atomic O overlayer on the mixed Co–Si-terminated (110) facet of CoSi₂, 9.9 O atoms/nm² by RPBE on rescaled rev-vdW-DF2 geometries (remark: the same calculation in rev-vdW-DF2 missed its lab check on pure metals) -> mean adsorption energy per O atom (O taken from gaseous H2O minus H2, negative if exothermic) -0.89 eV